{"compound": "3C-silicon carbide", "space_group": "F-43m", "system": "interstitial Fe atom (Fe_i), neutral, 2 unpaired electrons", "method": "HSE06 hybrid DFT", "remark": "from a small supercell, whose images affect the defect strongly", "distance from Fe to C (the nearest C) [Å]": 1.84, "stretching force constant between Fe and C (the nearest C) [eV/Å²]": 16.2, "distance from Fe to C (the 2nd to 4th nearest C) [Å]": 2.04, "stretching force constant between Fe and C (the 2nd to 4th nearest C) [eV/Å²]": 11.5, "distance from Fe to Si (the 3 nearest Si) [Å]": 2.22, "stretching force constant between Fe and Si (the 3 nearest Si) [eV/Å²]": 7.4}